Computed values

Crystal & Theory & ΔE_ZPE upon adsorption [eV] & net Bader charge of the adsorbate [e] & Adsorbate-induced work function change, one adsorbate per 1.16 nm² [eV] & top harmonic vibrational frequency of the adsorbed species [1/cm] \\
\hline
CH3N(CH3)CH2CHNCH3 on the Ni/Si-terminated (111) surface of NiSi & rev-vdW-DF2 & 0.09 & -1.28 & -1.30 & 3049 \\